Computed values

the gas-phase abstraction Ir(acac)(cod) + H → Ir(cyclo[CH2CH2CHCHCH2CHCHCH])(acac) + H2, acac: acetylacetonate, cod: 1,5-cyclooctadiene; ωB97X-D3(BJ); Hirshfeld partial charge on the Ir atom of the first product: 0.20 e; distance between the two newly bonded H atoms in the second product: 0.76 Å; Mayer bond order (MBO) of the H–H bond formed in the second product: 1.00